DFT results

With HSE06 hybrid DFT, we obtain for an O vacancy close to the o-Hf₀.₅Zr₀.₅O₂(100)/a-SiO₂ heterointerface (0.7 Å into the orthorhombic Hf0.5Zr0.5O2 from interface 1, at a site bonded to 1 Hf + 1 Zr) (remark: one site in one model; this method missed its lab check) a transition level above valence band of orthorhombic Hf0.5Zr0.5O2 (+2/+1) of 4.43 eV, a transition level below conduction band of orthorhombic Hf0.5Zr0.5O2 (+2/+1) of 1.14 eV, a transition level above valence band of amorphous SiO2 (+2/+1) of 5.00 eV, a transition level below conduction band of amorphous SiO2 (+2/+1) of 2.47 eV, a transition level above valence band of orthorhombic Hf0.5Zr0.5O2 (+1/0) of 4.88 eV and a transition level below conduction band of orthorhombic Hf0.5Zr0.5O2 (+1/0) of 0.69 eV.